DFT results

Task: estimate the r2SCAN+rVV10 with HSE06 band edges result for TlF3(010)/NdBO3(011) (remark: 4f levels left out).
Answer: VBO (TlF3 − NdBO3) -2.84 eV and CBO (TlF3 − NdBO3) -6.02 eV

Q: What does r2SCAN+rVV10 with HSE06 band edges give for CaO2(001)/triclinic HfZrO4(001) [baddeleyite (001)]?
A: The VBO (CaO2 − HfZrO4) is 1.16 eV and the CBO (CaO2 − HfZrO4) is 0.898 eV.

Task: estimate the r2SCAN+rVV10 with HSE06 band edges result for SrTe(100)/monoclinic HfO2(11-1).
Answer: VBO (SrTe − HfO2) 2.98 eV and CBO (SrTe − HfO2) -0.489 eV

Task: estimate the r2SCAN+rVV10 result for a Na(100)/NiSi(011) stack, coincidence cell 4.
Answer: work of separation 1.57 J m-2, minimum atom–atom distance between film and substrate 2.71 angstrom and interfacial contact potential -2.11 eV

Q: What does r2SCAN+rVV10 give for Fm-3m Co(100) on Pa-3 SrN2O6(100), fit 2?
A: The minimum atom–atom distance between film and substrate is 1.77 angstrom and the interfacial dipole shift is -0.231 eV.

Q: What does r2SCAN+rVV10 give for a Re(0001)/LiB3O5(100) stack, coincidence cell 2?
A: The minimum atom–atom distance between film and substrate is 2.12 angstrom and the interfacial dipole shift is 0.729 eV.

Task: estimate the r2SCAN+rVV10 with HSE06 band edges result for a TiN(100)/RuP2(101) Schottky contact (remark: this method failed a lab check: a barrier's change between two metals on one substrate).
Answer: electron injection barrier 0.0270 eV and hole injection barrier 1.02 eV

Q: What does r2SCAN+rVV10 give for a SrAg5(0001)/CaNb2O4(010) stack (remark: this method failed a lab check: work of separation)?
A: The work of separation is 0.981 J m-2.

Task: estimate the r2SCAN+rVV10 result for an Ag2ZnSnS4(001)/SiGe(110) stack.
Answer: work of separation 0.575 J m-2, minimum atom–atom distance between film and substrate 2.49 angstrom and interfacial dipole shift 0.168 eV

Q: What does r2SCAN+rVV10 give for an Y3Ge4(001)/YH2(111) stack?
A: The work of separation is 1.55 J m-2, the minimum atom–atom distance between film and substrate is 2.18 angstrom and the interfacial contact potential is 1.35 eV.

Q: What does r2SCAN+rVV10 give for a Ni3S2(01-12)/SrN2O6(110) stack, coincidence cell 2?
A: The minimum atom–atom distance between film and substrate is 1.88 angstrom and the interfacial dipole shift is 0.549 eV.

Task: estimate the r2SCAN+rVV10 result for a CaFI/WTeSe van der Waals heterostructure.
Answer: interlayer binding energy 12.7 meV Å⁻², interlayer distance d 3.69 angstrom and dipole-induced potential step at the interface -0.0906 eV

Q: What does r2SCAN+rVV10 give for a TaGe2(0001)/Mg4Ta2O9(0001) stack (remark: this method failed a lab check: work of separation)?
A: The work of separation is 1.25 J m-2.

Q: What does DFT-r2SCAN give for the interface between Au and a-HfSiO4 (remark: a learned potential made the glass; this method failed a lab check: effective work function on HfO₂)?
A: The WF_eff is 5.00 eV.

Task: estimate the r2SCAN+rVV10 with HSE06 band edges result for Lu2O3(110)/trigonal Pr2O3(0001) (remark: 4f levels left out).
Answer: VBO (Lu2O3 − Pr2O3) -0.109 eV and CBO (Lu2O3 − Pr2O3) 0.412 eV

Q: What does r2SCAN+rVV10 with HSE06 band edges give for a VTc(110)/InP(110) Schottky contact (remark: this method failed a lab check: a barrier's change between two metals on one substrate)?
A: The electron injection barrier is -0.114 eV and the hole injection barrier is 1.50 eV.

Q: What does r2SCAN+rVV10 give for a TmOI(001)/CuAlTe2(001) stack?
A: The work of separation is 0.122 J m-2, the minimum atom–atom distance between film and substrate is 3.93 angstrom and the interfacial dipole shift is -0.0661 eV.

Task: estimate the HSE06 with r2SCAN's spin-orbit shift result for a WSeTe/PtTe2 van der Waals heterostructure.
Answer: theoretical E_g(PtTe2) 0.646 eV and theoretical E_g(WSeTe) 1.49 eV

Q: What does r2SCAN+rVV10 give for BaCdPF (P4/nmm)?
A: The volumetric mass density is 5.64 g/cc, the energy relative to competing phases is -18 meV/atom and the atomization energy per atom is 4.07 eV/atom.

Q: What does DFT-r2SCAN give for Sr3ZnNb2O9 (P-3m1)?
A: The net magnetization is 0.00 μB per atom.

Task: estimate the r2SCAN+rVV10 result for a ZnGeN2(010)/cubic HfO2(110) stack.
Answer: work of separation 1.78 J m-2, minimum atom–atom distance between film and substrate 1.73 angstrom and interfacial dipole shift 1.92 eV

Task: estimate the r2SCAN+rVV10 with HSE06 band edges result for Im-3m Fe(110) on P-4m2 AlGaAs2(112) [zincblende (110)], fit 2 (remark: this method failed a lab check: a barrier's change between two metals on one substrate).
Answer: electron injection barrier 0.743 eV and hole injection barrier 1.01 eV

Q: What does r2SCAN+rVV10 with HSE06 band edges give for a Sr3SnO(110)/CsF(110) Schottky contact (remark: this method failed a lab check: a barrier's change between two metals on one substrate)?
A: The electron injection barrier is 0.810 eV and the hole injection barrier is 6.54 eV.

Task: estimate the DFT-r2SCAN result for the (131) surface of Zr2Ga3 (Fdd2).
Answer: surface energy 1.81 J m-2

Q: What does DFT-r2SCAN give for Sc4AlN3 (P63/mmc)?
A: The cell volume per atom is 13.8 Å³/atom.

Q: What does r2SCAN+rVV10 with HSE06 band edges give for BiGaO3(001)/GaAs(110)?
A: The VBO (BiGaO3 − GaAs) is -2.28 eV and the CBO (BiGaO3 − GaAs) is -0.642 eV.

Task: estimate the r2SCAN+rVV10 result for a Cu2GeTe3(010)/InP(110) stack.
Answer: minimum atom–atom distance between film and substrate 2.23 angstrom and interfacial dipole shift -0.385 eV

Q: What does r2SCAN+rVV10 with HSE06 band edges give for WSe2(0001)/TeO3(0001)?
A: The VBO (WSe2 − TeO3) is 3.28 eV and the CBO (WSe2 − TeO3) is 1.55 eV.

Task: estimate the r2SCAN+rVV10 result for Fm-3m Al(100) on I-42d AgGaS2(110), fit 4.
Answer: minimum atom–atom distance between film and substrate 2.32 angstrom and interfacial dipole shift -0.541 eV

Task: estimate the r2SCAN+rVV10 with HSE06 band edges result for P4/nmm LiOH(001) on P42/mnm Bi2MgO6(100).
Answer: VBO (LiOH − Bi2MgO6) 0.655 eV and CBO (LiOH − Bi2MgO6) 5.77 eV

Task: estimate the r2SCAN+rVV10 result for an InP(110)/BAs(110) stack.
Answer: work of separation 1.43 J m-2, minimum atom–atom distance between film and substrate 1.95 angstrom and interfacial dipole shift -0.739 eV

Task: estimate the r2SCAN+rVV10 with HSE06 band edges result for I4/mcm SrS2(001) on Fm-3m NaBr(100), fit 2.
Answer: VBO (SrS2 − NaBr) 0.432 eV and CBO (SrS2 − NaBr) -2.53 eV